DFT (PBEsol) gives PtIn2 [Fm-3m] a ΔH$_{f}$ of -0.5 eV per atom. PET-OMAD-S (machine-learned potential) predicts that Ga$_{3}$AlN$_{4}$ [Cm] (uniaxial [001] strain of +2.4%) has an E(ε) − E(0) of 5.550 meV per atom and a uniaxial stress σ (positive in tension) of 6.662 GPa.